gaseous WF3Cl, name: chlorotrifluorotungsten; binary-encounter-Bethe (BEB) theory on Hartree-Fock orbitals with an ωB97M-V threshold (remark: not checked against measurements; Hartree-Fock's electronic state may differ from DFT's; a ground state's spin is unsure); total electron-impact ionization cross section at the peak: 9.38 Å²; incident electron energy at maximum ionization cross section: 96 eV
tBuCOOH adsorbed on TiN(111), with a full layer of NH in the places of the next N, undissociated, 1.08 molecules/nm²; r2SCAN+rVV10 (remark: an idealized termination); slab deformation energy: 0.15 eV; adsorbate distortion energy: 0.07 eV; interaction energy of the deformed adsorbate and surface: -0.89 eV; E_ads,nl (nonlocal dispersion part of the adsorption energy): -0.34 eV
4H-SiC (space group P63mc), N on C's site next to a vacancy of Si, 4H polytype, charge 0, spin 3/2, on the hexagonal site of C and the quasi-cubic site of Si, about Cs symmetry, nucleus: C with 4 Si at 1.87 to 1.90 Å, 2.9 Å from the atom with the most spin, mean of 2 alike; r2SCAN on HSE06 geometries (remark: a state with opposed spins is lower; not HSE06's ground state; in a test radical the isotropic part was over 25% off the all-electron value); carbon-13 contact hyperfine coupling: 7.77 MHz; axial component b of the carbon-13 hyperfine tensor (A∥ = a + 2b): 2.00 MHz
interstitial C near the interface of SiO2 on 4H-SiC(11-20), 0.9 Å into the amorphous SiO2 from interface 1, bonded to 1 C + 2 Si at charge +2, bonded to 1 C + 2 Si at charge -2; TASK (remark: one site in one model; shallow levels aren't counted; includes a wider rearrangement of the stack; the defect moves or rebonds away from this site); favoured charge state with the Fermi energy at the 4H-SiC VBM: 1 e; most stable charge state when EF lies at the CBM of 4H-SiC: -2 e